crystal, symmetry, functional, energy difference ΔE with respect to the P3221 phase [meV per atom]
alpha-quartz GeO2, P3121, rigid-ion Morse (force field), 0.00